crystal & symmetry & method & rms vibrational amplitude of thallium along a single axis at T = 0 K [Å] & rms vibrational amplitude of holmium along a single axis at T = 0 K [Å] & rms vibrational amplitude of tellurium along a single axis at T = 0 K [Å] \\
\hline
TlHoTe$_2$ & No. 166 & r²SCAN+rVV10 & 0.045 & 0.037 & 0.040 \\